{"formula": "ordered Cd0.4Zn0.6S", "sg": "R3m, No. 160", "xc": "PET-OMAD-S (machine-learned potential)", "mean lattice thermal conductivity at 300 K [W/(m K)]": 7.197, "lattice thermal conductivity across the c axis at 300 K [W/(m K)]": 8.159, "mean lattice thermal conductivity at 300 K with a single isotope of each element [W/(m K)]": 7.482}
{"formula": "SiSSe", "sg": "I212121", "xc": "PET-MAD-S 1.6 (machine-learned potential)", "volume [Å³ per atom]": 24.3}